{"compound": "YZnSi", "space_group": "I41md", "method": "hybrid DFT (HSE06)", "calculated band gap [eV]": 0.00}
{"compound": "K2NiF4-type Ca2SiO4", "system": "applied [001]–[100] shear of +4.5%", "method": "hybrid DFT (HSE06)", "calculated band gap [eV]": 6.12}